Calculated properties

Crystal; Symmetry; System; Functional; Remark; Result
orthorhombic BaPdAs2; Cmcm; r2SCAN structure, axes c < a < b; r²SCAN; -; "ρλ along the a axis at constant λ 20.4 ×10⁻¹⁶ Ω m²; resistivity–mean free path product for transport along b, constant-λ approximation 68.6 ×10⁻¹⁶ Ω m²; resistivity–mean free path product for transport along c, constant-λ approximation 15.8 ×10⁻¹⁶ Ω m²; product of bulk resistivity and electron mean free path ρ_0λ (constant λ, conductivity averaged over directions) 23.6 ×10⁻¹⁶ Ω m²"
Ru(10-11) with adsorbed CHCCHCHCCH; -; -; detailed balance with unit sticking on r2SCAN+rVV10//rev-vdW-DF2; the same calculation in rev-vdW-DF2 missed its lab check on binding energies; "log₁₀ of the desorption rate coefficient in s⁻¹ at 200 °C -59.5; log₁₀ of the desorption rate coefficient in s⁻¹ at 300 °C -45.6; log₁₀ of the desorption rate coefficient in s⁻¹ at 400 °C -35.9"
gas-phase dissociative electron attachment e⁻ + AlH(SMe) → AlH⁻ + SMe; -; -; PBE0-D3(BJ)//ωB97X-D3(BJ); not checked against measurements; thermochemical threshold at 0 K 2.18 eV
Si (silicon); Fd-3m; ordered substitutional alloy with C occupying 1/8 of the Si sites, neutral Si7C cell of symmetry P-43m, in tension along [111], other stresses relaxed; r²SCAN; -; "separation of the silicon–carbon neighbours most extended by the load at 11.8% applied tensile strain 2.402 Å; separation of the silicon–carbon neighbours most extended by the load at 12.5% applied tensile strain 2.468 Å; separation of the silicon–carbon neighbours most extended by the load at 13.1% applied tensile strain 2.540 Å; separation of the silicon–carbon neighbours most extended by the load at 13.8% applied tensile strain 2.627 Å; separation of the silicon–carbon neighbours most extended by the load at 15% applied tensile strain 2.862 Å"